With r2SCAN+SOC, we obtain for Al<sub>3</sub>CuRh<sub>4</sub> in Pmmm, orthorhombic an electronic density of states near the Fermi level (within about 0.4 eV) of 0.387 states/eV per atom.

With r2SCAN+rVV10, we obtain for rhodium substituting for copper in Al<sub>3</sub>Cu<sub>2</sub> in P-3m1, trigonal (1 in every 18 substituted) an electronic density of states near the Fermi level (within about 0.4 eV) of 0.221 states/eV per atom.

With r2SCAN+SOC, we obtain for CuSc<sub>4</sub>C<sub>2</sub>Sb in P-6m2, hexagonal an electronic density of states near the Fermi level (within about 0.4 eV) of 0.472 states/eV per atom.

Calculations on a neutral native aluminum interstitial in Al<sub>2</sub>Cu<sub>3</sub>CoHf<sub>2</sub> in P3m1, trigonal (periodic cell with 32 atoms) with HSE06 yield an electronic density of states near the Fermi level (within about 0.4 eV) of 0.289 states/eV per atom.

With BEEF-vdW, we obtain for CrNi8 in I4/mmm an electronic density of states near the Fermi level (within about 0.4 eV) of 1.539 states/eV per atom, a spin polarization around the Fermi energy of -20.12 % and a largest on-site spin moment of 0.398 Bohr magnetons.

Calculations on ZrSc<sub>3</sub>Mg<sub>2</sub> in P4/mmm, tetragonal with LDA yield an electronic density of states near the Fermi level (within about 0.4 eV) of 1.185 states/eV per atom.

With r2SCAN+D3(BJ)-ATM, we obtain for Al<sub>3</sub>Cu<sub>4</sub> in R-3, rhombohedral an electronic density of states near the Fermi level (within about 0.4 eV) of 0.171 states/eV per atom.

With HSEsol, we obtain for the neutral nickel vacancy in Ni<sub>3</sub>Ge in P6<sub>3</sub>/mmc, hexagonal (periodic cell with 24 atoms) an electronic density of states near the Fermi level (within about 0.4 eV) of 0.415 states/eV per atom.

Calculations on Al<sub>5</sub>MoTi<sub>2</sub> in P4/mmm, tetragonal with r2SCAN yield an electronic density of states near the Fermi level (within about 0.4 eV) of 0.609 states/eV per atom.

Calculations on Ge<sub>2</sub>SbTe<sub>3</sub> in P2<sub>1</sub>/m, monoclinic with HISS+SOC yield an electronic density of states near the Fermi level (within about 0.4 eV) of 0.209 states/eV per atom.

Calculations on YCu4Al2 in I4/mmm with optB88-vdW yield an electronic density of states near the Fermi level (within about 0.4 eV) of 0.365 states/eV per atom.

Calculations on γ2-Al<sub>8</sub>Cr<sub>5</sub> with LDA yield an electronic density of states near the Fermi level (within about 0.4 eV) of 0.935 states/eV per atom, a spin polarization around the Fermi energy of -4.54 % and a largest on-site spin moment of 1.511 Bohr magnetons.

Calculations on a neutral Mo vacancy in Ta2WMoN4 in P2/m (32-atom cell) with HISS yield an electronic density of states near the Fermi level (within about 0.4 eV) of 0.243 states/eV per atom.

Calculations on cubic perovskite strontium ferrate(IV) with MS-B86bl yield an electronic density of states near the Fermi level (within about 0.4 eV) of 0.217 states/eV per atom, a spin polarization around the Fermi energy of -22.89 % and a largest on-site spin moment of 3.043 Bohr magnetons. When it is measured, the ordered moment is 2.7 μB (perovskite, for Fe, 77 K, helical spin structure).

With HSE06, we obtain for PtNb<sub>2</sub>Si<sub>2</sub> in C2/m, monoclinic an electronic density of states near the Fermi level (within about 0.4 eV) of 0.259 states/eV per atom.

Calculations on the neutral platinum vacancy (site 4 of 4) in AgPt<sub>9</sub>Y<sub>2</sub> in P4/mmm, tetragonal (periodic cell with 24 atoms) with HISS yield an electronic density of states near the Fermi level (within about 0.4 eV) of 0.558 states/eV per atom.

Calculations on Ta substituting for Hf in HfCrSi in Pnma (1 in 8) with r2SCAN+rVV10 yield an electronic density of states near the Fermi level (within about 0.4 eV) of 0.608 states/eV per atom.

With HISS, we obtain for a neutral vacant Ti site (Va_Ti) (next to 6 Si, 2 Ti and 4 W) in orthorhombic Mo1 Si4 Ti1 W2 in Pmm2 (32-atom simulation cell) an electronic density of states near the Fermi level (within about 0.4 eV) of 0.251 states/eV per atom.

With HSE06, we obtain for the neutral carbon vacancy (site 3 of 5) in MoZr<sub>2</sub>Ti<sub>2</sub>C<sub>5</sub> in R3m, rhombohedral (periodic cell with 40 atoms) an electronic density of states near the Fermi level (within about 0.4 eV) of 0.204 states/eV per atom.

Calculations on Co2Ge in P4/nmm with HISS yield an electronic density of states near the Fermi level (within about 0.4 eV) of 0.260 states/eV per atom, a spin polarization around the Fermi energy of 0.57 % and a largest on-site spin moment of 2.154 Bohr magnetons.

With vdW-DF-C09, we obtain for carbon substituting for sulfur (site 3 of 4) in 6R-tantalum disulfide (1 in every 16 substituted) an electronic density of states near the Fermi level (within about 0.4 eV) of 0.412 states/eV per atom.

Calculations on Pd<sub>12</sub>VY<sub>3</sub> in P4/mmm, tetragonal with PBEsol yield an electronic density of states near the Fermi level (within about 0.4 eV) of 0.557 states/eV per atom.

With MS0, we obtain for zirconium substituting for lanthanum in AuPd<sub>3</sub>La<sub>2</sub>As<sub>4</sub> in C222, orthorhombic (1 in every 6 substituted) an electronic density of states near the Fermi level (within about 0.4 eV) of 0.343 states/eV per atom.

With vdW-DF-cx, we obtain for the neutral titanium vacancy (6-fold site) in CuTi<sub>10</sub>Sb<sub>5</sub> in C2, monoclinic (periodic cell with 32 atoms) an electronic density of states near the Fermi level (within about 0.4 eV) of 1.071 states/eV per atom.